Computed values

one Ar atom on free-standing pristine monolayer 1H-MoS2, at the transition state for passing through
functional: r2SCAN+rVV10
total magnetization: 0.00 μB

SiCl₂I₂* → SiCl₂I* + I* on the Si-terminated CoSi₂(111) surface
functional: harmonic transition-state theory on optB88-vdW//rev-vdW-DF2
remark: the same calculation in rev-vdW-DF2 missed its lab check on barriers
log10 of the rate constant of the forward reaction in s⁻¹ at 200 °C: 8.4
log10 of the rate constant of the forward reaction in s⁻¹ at 300 °C: 9.2
log10 of the rate constant of the forward reaction in s⁻¹ at 400 °C: 9.8
lg(k_rev/s⁻¹) at 300 °C, site-normalised, unit coverages: -1.7
log10 of the reactive sticking probability at 300 °C: -2.3

Si(111), with one H on each top Si atom, reaction Si-H* + AlMe3 → Si-AlMe2* + CH4 (ligand exchange on a hydrogen-ended surface), 1.15 nm² cell
functional: r2SCAN+rVV10
remark: not checked against measurements
E_ads before reaction (negative = bound): -0.42 eV
energy of reaction ΔE_r (reactants and products both separated): -0.69 eV
reaction energy ΔE from non-interacting reactants to adsorbed products, desorption not included: -0.87 eV
desorption energy of the gas-phase product: 0.18 eV

an N vacancy near the interface of SiO2 on the polar faces of GaN, 1.3 Å into the GaN from interface 1, the Ga face, (0001), of GaN against SiO2, at a site bonded to 4 Ga, Fermi level at the VBM of GaN, against N2 molecules
functional: r²SCAN
remark: one site in one model; the defect moves or rebonds away from this site; not checked against measurements
defect formation energy in charge state +1: 0.86 eV

isolated MgO(100) slab of 8 cation planes built from the B1 (Fm-3m) phase, double-sided adsorption, 4 HF per side per (2×2) cell of 35 Å²
functional: r2SCAN+rVV10
remark: not checked against measurements; it may have no barrier to the lower form; sensitive to the arrangement of H; only metastable
interplanar spacing of cation planes 7 and 8, indexed from the surface with the higher vacuum energy level: 2.465 Å

alpha-quartz SiO2 (P3221), F on O's site next to a vacancy of O, charge 0, spin 1/2, about C1 symmetry, nucleus: F with 1 Si at 1.59 Å, part of the defect, 2.83 Å from the atom with the most spin
functional: PBEsol on HSE06 geometries
integrated spin magnetization in the atom's Voronoi volume: 0.013 electrons

Al₇BN₈ (Cm), Mg atom occupying a B lattice site, chemically ordered alloy, elemental reservoirs (Δμ_i = 0 for all species)
functional: rev-vdW-DF2 with HSE06 band edges
remark: not converged with the cell's size; not checked against measurements
formation energy with the Fermi level at midgap: -1.10 eV
favored charge state for the Fermi level at the gap center: -1 e

MgCp2 adsorbed on hydroxylated anatase TiO2(001), with 4.7 terminal OH per nm², 0.78 intact molecules per nm²
functional: HSE06-D3//r2SCAN+rVV10
remark: not checked against measurements; partly dissociated, with a bond stretched by over 18%; the real surface's reconstruction is left out
adsorption energy E_ads (negative = exothermic): -0.82 eV

beta-Ga₂O₃, Re atom occupying a Ga lattice site, ground-state configuration in each charge state
functional: HSE06
remark: not checked against measurements
trace of the relaxation volume tensor for q = +3, E_F at the VBM: 6.0 Å³
ΔV_rel (q = +3, E_F = E_C): 28.2 Å³

MnCl₂ (101̄4) surface, top Mn atom (originally bonded to 5 Cl) carrying 1 NH3, periodic surface cell, 1.58 nm² in area
functional: r2SCAN+rVV10
Mn Bader charge: 1.43 e
total Bader charge of the ligands: 0.09 e
Mn atom outward displacement: 0.26 Å
length of the shortest bond between Mn and a surface atom: 2.46 Å
remaining back-bond count of the Mn atom to the surface: 5

Al₃Ta (I4/mmm), D022 structure, in tension along [001], other stresses relaxed
functional: PBEsol
remark: not checked against measurements; in r2SCAN an instability sets in before the peak
engineering tensile strain at peak stress: 25 %

bare W(110) surface, methoxo(methyl)bis(methylcyclopentadienyl)hafnium adsorbed on a full inhibitor layer of 3-hexyne (bound by hexyne → C6H9* + ½ H2; 3.4 per nm²), 1.48 nm² of surface per supercell
functional: r2SCAN+rVV10
shortest H···H distance between the molecule and an inhibitor: 2.23 Å
elevation of the precursor's Hf above the highest non-hydrogen atom of the undisturbed layer: 3.7 Å
net charge of the adsorbed molecule by Bader charge analysis: 0.01 e

surface-hydroxylated (0001) α-Al₂O₃ (areal density of bridging OH = 15.3 nm⁻²), Cl atom (bonded to Zr; accepting an H bond from O; one of 4 alike) of intact adsorbed ZrCl4, adsorbate coverage of 0.73 per nm²
functional: r2SCAN+rVV10
bonded Cl–Zr distance: 2.45 Å
accepted H-bond length (H···acceptor, O donor): 2.24 Å
height relative to the topmost heavy atom of the surface before adsorption: 2.7 Å

a single Mo adatom on Co(0001) with Sb in a quarter of its top layer
functional: r2SCAN+rVV10
remark: this method missed its lab check on metal adatoms; the adatom is metastable, as it's lower once it enters or rearranges the surface; the added element's arrangement is assumed
atomic adsorption energy with respect to the isolated atom (negative means binding): -3.076 eV

GeAsSe (Pnna), Si on Se's site
functional: r2SCAN+rVV10 with HSE06 band edges
ZPL of the conduction-band-to-defect transition (initial charge state +2): 1.56 eV
E_rel (e⁻ capture at q = +2): 0.64 eV
emission FWHM at 300 K for electron capture in charge state +2: 0.43 eV

rutile TiO₂/ZrO₂ (110) superlattice, 2 then 1 cation planes per repeat, cell relaxed to zero stress and then held fixed, P1̄ symmetry, axes referred to ideal rutile with a ≤ b, one domain, 0 K
functional: r2SCAN+rVV10 with PBEsol's Born charges and ε∞
remark: this method missed its lab check; the rutile cell can't hold a distortion that may lower it; undoped rutile TiO2 comes out much too soft
lowest principal value of the static dielectric constant κ: 25.9
principal static dielectric constant ε_2 (ε_1 ≤ ε_2 ≤ ε_3): 73.1
maximum static dielectric eigenvalue ε_max: 115